Computed values

Crystal, Symmetry, Functional, Net magnetic moment [μB per atom]
Ga₃Ge₂, "Cmmm, #65", r2SCAN, 0.0
NiVSi₂, "Immm, #71", r2SCAN, 0.0
Ba₃Li₁₆Te₁₁, "P4/mmm, #123", r2SCAN+rVV10, 0.0
AlPd₂Mn₂Ge, "P4/mmm, #123", r2SCAN, 0.0